r2SCAN gives ZrBi (001) (P4/nmm, No. 129) (d_slab = 12.5 Å) a near-Fermi-level density of states (DOS, window half-width ≈ 0.2 eV) of 0.574 states/eV per atom.
r²SCAN+SOC predicts that Hf2Zn3 (001) (Cmcm, No. 63) (d_slab = 8.4 Å) (remark: doubtful: it includes the strain energy of another functional's geometry) has an E_surf of 1.9 J/m².
rVV10 gives the Rh_Ta defect (site 1 of 2) in 6R-TaS2 (1 out of 8) an a of 3.388 Å, a lattice parameter c of 35.81 Å, a mean dopant-site bond length (CN = 6) of 2.454 Å and a volume change per atom of -0.287 %.
HSE06 predicts that the Li_i (q = 0) defect in NiTeO4 (Imma, No. 74) (24-site supercell, all Δμ = 0 relative to the elemental phases) (remark: not the ground state; doubtful: it includes the strain energy of another functional's geometry) has a formation energy E_f of -2.6 eV.
PBE0 gives CaF2 (P42/mnm, No. 136) a G_VRH of 25.04 GPa, an isotropic Young's modulus in the Voigt–Reuss–Hill (VRH) scheme of 66.85 GPa, a second-order elastic constant C11 of 76.62 GPa, a second-order elastic constant C12 of 63.95 GPa, a second-order elastic constant C13 of 49.62 GPa and a second-order elastic constant C33 of 138.8 GPa. As measured, CaF2 (cubic, Fm-3m) has a Young's modulus of 108 GPa (293 K, polycrystal average from single-crystal data). As measured, CaF2 (fluorite, Fm-3m) has a shear modulus of 42.5 GPa.
HSE06 gives ZrIr2Si (Cmcm, No. 63) a near-Fermi-level density of states (DOS, window half-width ≈ 0.2 eV) of 0.447 states/eV per atom.
r2SCAN predicts that Cd5ZnS2Se4 (P31m, No. 157) has an a of 7.314 Å, a lattice parameter c of 6.901 Å, a D_calc of 5.233 g/cc, an average nearest-neighbor distance ⟨dNN⟩ of 2.510 Å and a minimum distance between any two atoms of 2.453 Å.
r2SCAN predicts that the Rh_Ti (q = 0) defect (next to 8 Ti) in Ti5Rh3 (Im-3m, No. 229) (supercell of 32 atoms, under rhodium-rich conditions) has a formation energy E_f of -2.6 eV.
HSE06 gives Cd substituting for Au (6-fold site) in Au3Sb2 (P21/c) (1 in 18) a near-Fermi-level density of states (DOS, window half-width ≈ 0.4 eV) of 0.282 states/eV per atom.
PBEsol predicts that the Br_S defect (site 1 of 2) in Sc4S3 (Cmmm, No. 65) (1 out of 12) has a near-Fermi-level density of states (DOS, window half-width ≈ 0.4 eV) of 0.574 states/eV per atom.
rev-vdW-DF2 gives In4Al4Se7S (Pm, No. 6) a formation energy per atom of -0.7 eV atom⁻¹.
r²SCAN+D3(BJ)-ATM gives SrCa2Te3 (Immm, No. 71) a formation energy per atom of -2.0 eV atom⁻¹.